First-principles data

1. N_O in a-InGaZnO<sub>4</sub>, at an O site originally bonded to Ga at 1.92 Å, Zn at 2.00 Å, Ga at 2.11 Å, In at 2.25 Å: HSE06 (relaxed in HSE06) (remark: a learned potential made the glass; not checked against measurements, and a related check on crystals missed; one site in one model) reaction energy for filling the oxygen vacancy with ½N<sub>2</sub> (charge state 0 → -1, Fermi level at the CBM, negative if favorable) -0.49 eV, reaction energy for filling the oxygen vacancy with ½N<sub>2</sub> (charge state +2 → -1, Fermi level at the CBM, negative if favorable) -0.18 eV
2. nitrogen-on-oxygen substitutional defect in amorphous indium-gallium-zinc oxide (In:Ga:Zn molar ratio of 1:1:2), O site originally coordinated by two Ga at 1.79 and 1.85 Å and one Zn at 1.94 Å: HSE06 (remark: a learned potential made the glass; not checked against measurements, and a related check on crystals missed; one site in one model) reaction energy for filling the oxygen vacancy with ½N<sub>2</sub> (charge state 0 → -1, Fermi level at the CBM, negative if favorable) 0.29 eV, reaction energy for filling the oxygen vacancy with ½N<sub>2</sub> (charge state +2 → -1, Fermi level at the CBM, negative if favorable) 0.17 eV